DFT results

## BaFeNiP2 (space group Imm2, no. 44), Cs replacing Ba, substitution level 1/6
HSE06 results
remark: doubtful: it includes the strain energy of another functional's geometry
ΔE_sub: 2.29 eV